Calculated properties

crystal & symmetry & method & result \\
\hline
Sr4AgF10 & R-3m & DFT-r2SCAN & magnetisation μ$_{0M}$ 0.050 T \\
In$_{2}$VTe$_{4}$ & P$\bar{3}$m1 & r2SCAN+rVV10 & magnetic moment per atom 0.00 μB per atom \\
NaTlNpS$_{3}$ & P2$_{1}$/m & DFT-HSE06 & calculated band gap 1.71 eV \\
ordered SnSb$_{0.5}$As$_{0.5}$ & R3m & r2SCAN+rVV10 & modulus of the arsenic nuclear quadrupole coupling e²Qq/h 12.7 MHz; frequency of the uppermost As NQR line 6.34 MHz \\
Bi$_{2}$MgVO$_{6}$ & P2$_{1}$/c & r2SCAN+U & magnetic moment per atom 0.10 μB per atom \\
MgCoGa4 & Pmma & DFT-r2SCAN & bulk elastic modulus 92 GPa \\
Mg$_{3}$Sc$_{2}$UN$_{6}$ & C2/m & DFT-r2SCAN & average atomic basin volume of magnesium from Bader analysis 5.0 Å³; average atomic basin volume of scandium from Bader analysis 8.6 Å³; average atomic basin volume of uranium from Bader analysis 14.3 Å³; average atomic basin volume of nitrogen from Bader analysis 15.3 Å³ \\
MnAg$_{3}$Au$_{4}$ & I4/mmm & DFT-r2SCAN & electric field gradient (EFG) V$_{zz}$ at manganese nuclei -0.97 ×10²¹ V/m²; manganese electric field gradient (EFG) asymmetry parameter 0.00; modulus of the manganese nuclear quadrupole coupling e²Qq/h 7.70 MHz; frequency of the uppermost Mn NQR line 2.31 MHz \\
SrAg$_{2}$SeS & I4cm & r2SCAN+rVV10 & energy offset between the first and second valence bands 0.00 eV \\
Ba$_{2}$YAg$_{3}$Bi$_{4}$ & P$\bar{4}$m2 & r2SCAN+rVV10 & average atomic basin volume of barium from Bader analysis 30.2 Å³; average atomic basin volume of yttrium from Bader analysis 19.8 Å³; average atomic basin volume of silver from Bader analysis 25.5 Å³; average atomic basin volume of bismuth from Bader analysis 37.5 Å³ \\
Li$_{3}$CeBr$_{6}$ & C2 & r2SCAN+U shifted to the HSE06 gap & refractive index n for 589 nm light polarised almost normal to the a–b plane 1.71; refractive index at 589 nm for light polarized at 10° to a 1.73; b-axis refractive index at 589 nm 1.74 \\
Co$_{3}$(N$_{2}$H$_{4}$)$_{2}$(N$_{3}$)$_{6}$ & P2$_{1}$/c & DFT-r2SCAN & enthalpy of formation 0.25 eV/atom \\